Sn3Ge3Si4 (Imm2, no. 44); DFT (PBE); cell length a: 4.141 Å; cell parameter along the b axis: 4.179 Å; c-axis lattice parameter: 29.74 Å; density: 4.430 g/cm^3; mean distance to the closest neighbouring atom: 2.510 Å